Computed values

## Sr2MgIr4Sn3 (space group P-4m2)
DFT-r2SCAN results
plasma frequency: 3.49 eV
rms Fermi velocity: 5.23 ×10⁵ m/s
resistivity times mean free path: 21.4 ×10⁻¹⁶ Ω m²
lowest plasma frequency: 3.32 eV
highest plasma frequency: 3.57 eV
resistivity times mean free path along best axis: 20.0 ×10⁻¹⁶ Ω m²

## hexagonal V2GeC (space group P6_3/mmc, hexagonal)
DFT-r2SCAN results
plasma frequency: 4.21 eV
rms Fermi velocity: 3.54 ×10⁵ m/s
resistivity times mean free path: 11.5 ×10⁻¹⁶ Ω m²
lowest plasma frequency: 4.19 eV
highest plasma frequency: 4.26 eV
resistivity times mean free path along best axis: 10.8 ×10⁻¹⁶ Ω m²